First-principles data

Q: What does DFT (PBE) give for a two-dimensional (2D) nanosheet of HfSnSSe3?
A: The calculated electronic band gap is 0.0 eV.

Q: What does GW (G0W0 from PBE) give for wurtzite MgTe (space group P63mc)?
A: The calculated electronic band gap is 3.7 eV.
Experimentally, it has a band gap of 3.49 eV (β, wurtzite, direct).

Task: estimate the r2SCAN+rVV10 result for YAgO3 (space group P6_3cm, no. 185).
Answer: calculated electronic band gap 0.0 eV

Task: estimate the HSEsol result for Mg2CrMoO8 (space group Amm2).
Answer: calculated electronic band gap 3.8 eV